Computed values

Boltzmann transport at a constant relaxation time (r2SCAN's bands fitted to HSE06's, without spin-orbit coupling) gives YHPo (space group P-6m2) (temperature: 300, bands: hse06, doping: 19) a Seebeck coefficient with 10¹⁹ holes per cm³ at 300 K from the bands alone of 157 μV/K, a conductivity mass with 10¹⁹ holes per cm³ at 300 K of 0.26 mₑ, a complexity factor with 10¹⁹ holes per cm³ at 300 K of 1.2, a peak power factor with holes at 300 K for 10 fs of 2.8 μW/(cm K²), a peak power factor with holes at 300 K for 10 fs along the best axis of 3.8 μW/(cm K²) and a ratio of the best axis's peak power factor with holes at 300 K to the worst axis's at that doping of 4.3.